When CoBiS [P2₁3] is calculated with DFT (r2SCAN), the electric field gradient V_zz at Bi is 104 ×10²¹ V/m², the η of the EFG at Bi is 0.00, the Bi quadrupolar coupling magnitude is 1059 MHz, the maximum bismuth nuclear quadrupole resonance (NQR) frequency is 176 MHz, the electric field gradient V_zz at Co is -1.65 ×10²¹ V/m² and the η of the EFG at Co is 0.00.
When Ca2AgZnN [P21/m] is calculated with DFT (r2SCAN) (remark: metallic, and in good metals electrons carry most of the heat), the K/μ is 2.61, the speed of longitudinal sound waves is 4.17 km s⁻¹, the speed of sound (transverse waves) is 2.10 km s⁻¹, the Debye sound velocity v_D is 2.36 km s⁻¹, the Debye temp. is 259 K and the glass limit of κ_lat is 0.64 W/(m K).
We ran r²SCAN+rVV10 on BaZnBi2 [I4/mmm] and found that its interband contribution to ε_2 at 0.5 eV is 20, its interband contribution to ε_2 at 0.75 eV is 10, its interband contribution to ε_2 at 1 eV is 3.8, its interband contribution to ε_2 at 1.25 eV is 3.1, its interband contribution to ε_2 at 1.5 eV is 4.1 and its interband contribution to ε_2 at 2 eV is 9.1.
We ran r²SCAN shifted to the HSE06 gap on BiInO3 [Pnma] and found that its direct absorption onset at α = 1 μm⁻¹ is 3.97 eV, its calculated absorption edge offset above E_g is 0.28 eV, its direct absorption onset at α = 10 μm⁻¹ is 4.20 eV, its direct absorption coefficient at 589 nm is 0.00 per μm and its ideal solar cell efficiency for a 0.5 μm thick absorber with direct absorption only is 0.1 %.
We ran r²SCAN+rVV10 on C₁₆H₁₄N₆O [P-1] and found that its energy above the convex hull is 283 meV atom⁻¹, its cohesion energy is 5.05 eV atom⁻¹ and its density is 1.43 g/cm^3.
When C₁₄H₃₀N₈O₄Pt [P-1] is calculated with r²SCAN+rVV10, the energy separation between the two highest valence bands is 0.85 eV.
We ran r²SCAN+rVV10 on SnIn₂Se₅ [P1] and found that its number of electrons in occupied 5s states per In atom is 1.0, its centroid of the occupied In 5s PDOS (E_VBM = 0) is -5.83 eV, its number of electrons in occupied 5p states per In atom is 1.6, its number of electrons in occupied 5s states per Sn atom is 1.3, its centroid of the occupied Sn 5s PDOS (E_VBM = 0) is -7.79 eV and its number of electrons in occupied 5p states per Sn atom is 2.0.
We ran hybrid DFT (HSE06) on MgFeSi2O6 [C2/c] and found that its maximum magnitude of the atomic-sphere moment μ(Fe) is 3.47 μB.
We ran r²SCAN+rVV10 on Ba2LaSe3 [P-3m1] and found that its shear modulus G is 28.5 GPa, its elastic modulus is 72.0 GPa, its Poisson ratio is 0.26, its density is 5.49 g/cm^3, its bulk modulus B is 51.0 GPa and its elastic anisotropy index Aᵁ is 1.7.
When AlV₂C [R-3m] is calculated with DFT (r2SCAN), the volume-normalized absorption cross section of a small nanosphere in water (400–700 nm) is 12 μm²/μm³ and the volume-normalized absorption cross section of a small nanosphere in water (700–1350 nm) is 5.4 μm²/μm³.
We ran DFT (r2SCAN) on In₂Hf₂C [R-3m] and found that its average interband ε₂ between 800 and 2500 nm is 19.
When PtMn₂Sb₆ [P-31m] is calculated with DFT (r2SCAN), the magnitude of m_s(Mn) with SOC is 3.38 μB.
We ran DFT (r2SCAN) on Fe₂Re₃ [P4₁32] and found that its elastic stiffness constant C11 is 375 GPa, its elastic stiffness constant C12 is 245 GPa and its elastic stiffness constant C44 is 69.1 GPa.
We ran DFT (r2SCAN) on CoPtGe2 [Pmc21] and found that its CIE L* is 78, its color coordinate a* is 0.00, its color parameter b* is 4 and its chroma (C*_ab) is 4.
We ran DFT (r2SCAN) on GaNiCoTa [F-43m] and found that its CIE L* is 72, its color coordinate a* is 2, its color parameter b* is -3 and its chroma (C*_ab) is 4.
We ran DFT (r2SCAN) on YPt3O6 [Cmmm] and found that its total spin moment (SOC included) is 0.09 μB per formula unit.